Sr2NdSbO6 (space group P21/c), at 600 K; r2SCAN; lattice thermal conductivity κ_L in the a direction: 1.6 W/(m·K); κ_L along b: 1.6 W/(m·K); c-axis lattice thermal conductivity: 1.5 W/(m·K)
LiMoO2 (space group R-3m), at 300 K; r2SCAN+U; κ_ph: 6.8 W/(m·K); monoisotopic lattice thermal conductivity: 6.9 W/(m·K); lattice thermal conductivity κ_L for 100 nm grains: 5.6 W/(m·K); phononic thermal diffusivity: 2.1 mm²/s; isochoric heat capacity per unit volume: 3.21 MJ/(m³ K); heat-capacity-weighted anharmonic phonon linewidth as a percentage of frequency: 3.6